formula & space group & method & remark & heat of formation [eV atom⁻¹] \\
\hline
cesium lithium telluride (CsLiTe) & P-6m2 & PBEsol & - & -1.0 \\
scandium titanium gallium carbide (Sc$_{2}$TiGaC) & P4/mmm & BEEF-vdW & - & -0.6 \\
Ta-V-Mn compound TaV$_{2}$Mn & Immm & RPA@r²SCAN & - & -0.1 \\
BaSrCd4In2Ga2 & Amm2 & LDA & - & -0.4 \\
K-Na-Mg-Bi compound KNaMg$_{2}$Bi$_{2}$ & P4mm & r²SCAN & - & -0.6 \\
cesium rubidium iridium sulfide (CsRb$_{2}$Ir$_{3}$S$_{6}$) & Cm & LDA & - & -0.9 \\
Mg-Ag-Sn compound MgAg$_{4}$Sn & F-43m & rSCAN & doubtful: it includes the strain energy of another functional's geometry & 0.0 \\
Ca2SrO3 & P-3m1 & mBEEF & - & -3.1 \\
ordered Mg$_{0.4}$Cd$_{0.6}$S & Imm2 & r²SCAN & - & -1.2 \\
TiNb2 & I4/mmm & PET-MAD-S 1.6 (machine-learned potential) & - & 0.0 \\
PdPt2Sn4 & Cm & r²SCAN & - & -0.5 \\
bismuth niobate & P-1 & r²SCAN+D3(BJ)-ATM & doubtful: it includes the strain energy of another functional's geometry & -2.3 \\
In4P3Sb & Amm2 & SOGGA & - & -0.1 \\
Cu$_{2}$TeI$_{5}$Br & P1 & PET-OMat-S+D3(BJ) (machine-learned potential) & - & -0.4 \\
lanthanum yttrium copper oxide (La$_{2}$YCu$_{3}$O$_{6}$) & C2/m & MACE-MPA-0+D3(BJ) (machine-learned potential) & - & -2.5 \\
Mn3Ir & Pm-3m & LAK & - & -0.2 \\